Compound	Case	Theory	r(O–H) (newly formed bond, product) [angstrom]
F-terminated α-cristobalite SiO2(101) (4.9 F nm⁻²)	etch step (*O)SiF3 + HF(g) + H2O(g) → *OH + H2O(g) + SiF4(g) (HF breaking the last Si-O back bond, with H2O as the proton's relay; once the site has reacted with 2 HF), A_cell = 1.63 nm²	r²SCAN+rVV10	0.96